Calculated properties

1. Mn₂O₁₂Si₄Ti in No. 2: r2SCAN+U+rVV10 largest atom-resolved magnetic moment 4.09 μB, magnetisation μ0M 0.00 T, energy of the lowest non-ferromagnetic order relative to the ferromagnetic state -30 meV per magnetic atom
2. CaF₂ (calcium fluoride) in No. 225: r²SCAN ρ 3.23 g/cm3, energy above the convex hull of competing phases -1358 meV atom⁻¹, cohesive energy (E_coh) 5.51 eV/atom; vs experiment: density 3.18 g/cm³ (cubic, 293 K), cohesive energy 370 kcal/mol (total bonding energy per mole of formula units)
3. Br₂P₂S₃SeZn₈ in No. 81: derived from HSE06, and from the study of doping limits (r2SCAN, against HSE06's band edges) doping-limit window width 0.54 eV
4. Mo₂S₂Se₄Si in No. 7: r²SCAN V/N 25.1 Å3/atom
5. AlBe₂CN in No. 194: a search for surface states (r2SCAN) theoretical band gap of the surface at the semilocal level 2.53 eV
6. Cu₂HgO₄Si(1 0 0) slab in No. 31: r²SCAN surface formation energy 0.49 J m-2
7. C₂H₆ON₂ in No. 14: r2SCAN+rVV10 magnetic moment per atom 0.00 Bohr magnetons per atom
8. Hf4C3O2 in P-3m1: r²SCAN formation enthalpy -1.85 eV/atom
9. AsO₂ (arsenic dioxide) in No. 33: r2SCAN+rVV10 magnetic moment per atom 0.00 Bohr magnetons per atom
10. As₂₄Ge₁₆MnP₈Zn₁₅ in No. 1: HSEsol V/N 21.6 Å3/atom
11. In₂Mg₉N₈ in No. 5: HSE theoretical direct band gap 1.72 eV
12. Ba2BiGaO6 in Fm-3m: r2SCAN+rVV10 V/N 13.8 Å3/atom
13. Ag₃Ge₂NaO₆ in No. 193: HSE theoretical E_gap 1.76 eV
14. gamma-copper iodide, Te-for-I substitution (Te_I): the study of a defect (r2SCAN, against HSE06's band edges) defect formation energy for a midgap Fermi level, minimized over the allowed atomic chemical potentials 0.01 eV
15. BaO₄Sn₃ in No. 190: r2SCANh theoretical E_gap 2.45 eV
16. Cs2HfI4Br2 in C2/m: HSE theoretical E_gap 3.09 eV
17. AcB6 in Pm-3m: GGA-PBEsol ρ 6.65 g/cm3, energy above the convex hull of competing phases -226 meV atom⁻¹, total density of states (TDOS) at EF 0.10 per eV per atom
18. Eu3GaO in P21/m, (021) surface: r²SCAN surface formation energy 0.70 J m-2
19. CaNi₂Rh₃(10-10) slab in No. 191, spin-restricted: r²SCAN surface formation energy 1.87 J m-2
20. IrLaRuSi₂ in No. 119: GGA-PBEsol V/N 17.3 Å3/atom
21. Hg₂Zr in No. 123: r²SCAN formation enthalpy 0.04 eV/atom
22. AlF₃₂Ga₆In₈Mo in No. 2: HSE theoretical E_gap 3.35 eV
23. Mn13Si2I24 in P-3, (11-21) surface: r2SCAN+U+rVV10 surface formation energy 0.25 J m-2
24. MgInSnAs3 in Imm2: r2SCAN+rVV10 ρ 4.83 g/cm3, energy above the convex hull of competing phases 43 meV atom⁻¹, cohesive energy (E_coh) 3.20 eV/atom